DFT results

RPBE ΔSCF on r2SCAN+rVV10 geometries run on bare (110)-oriented molybdenum surface, N atom (in C8H24N4Ta; bonded to 2 C and Ta, and to Mo of the surface; N-C 1.46 to 1.47 Å, N-Ta 2.15 Å, N-surface Mo 2.27 Å) of reacted Ta(NMe2)5 (split into C8H24N4Ta (on Mo) and C2H6N (on Mo)), adsorption density 0.89 nm⁻² (remark: not checked against measurements; other products may be lower) finished: shift in nitrogen 1s binding energy from the mean value for inequivalent nitrogen atoms bonded to 2 C and Ta in gaseous pentakis(dimethylamino)tantalum, after addition of the adsorbate-free surface's work function = 0.61 eV